[SevenNet-0 (machine-learned potential)] 4H-SiC (space group P63mc), (10-10) surface, 8.0 Å film, hydrogen-capped: γ (relative to bulk and molecular H₂) = -0.164 J m⁻²
[MACE-MPA-0 (machine-learned potential)] Zr₃CN (space group R3c, no. 161), sulfur on the nitrogen site, on 1 of 6 sublattice sites: substitution energy = 0.8 eV
[GGA-PBEsol] θ-Al2O3 (space group C2/m), Ga substituting for Al (6-fold site), 1 in 12: unit-cell edge length a = 11.86 angstrom, b lattice parameter = 2.935 angstrom, lattice parameter c = 5.650 angstrom, average distance from the impurity site to the 6 nearest atoms = 1.995 angstrom, ΔV_atom/V_atom = 1.167 %
[GGA-PBEsol] Pb2SSe (space group C2/m), (010) surface, 8.4 Å film: IP = 4.5 eV
[GGA-PBE] Ga₃Al₂P₄As (space group R3m, no. 160): unit-cell edge length a = 3.926 angstrom, lattice parameter c = 48.09 angstrom, volumetric mass density = 3.584 g/cm^3, ⟨dNN⟩ = 2.393 angstrom, shortest interatomic distance d_min = 2.384 angstrom
[GGA-PBEsol] Ga₃Al₂P₃As₂ (space group Cm, no. 8), indium on the gallium site (next to 4 As), on 1 of 9 sublattice sites: substitution energy = 0.5 eV
[GGA-PBE] NaNbCl6 (space group P21/c), sheet, 1 layer: electron affinity (EA) = 5.4 eV
[SCAN] Al₂PAs (space group P3m1, no. 156), germanium on the aluminum site (site 3 of 6), on 1 of 24 sublattice sites (remark: doubtful: the moment doesn't fit the electron count, so bands are partly filled on this k-mesh): calculated widest gap in the density of states around EF = 0.678 eV, calculated gap between the highest occupied and lowest unoccupied levels = 0.000 eV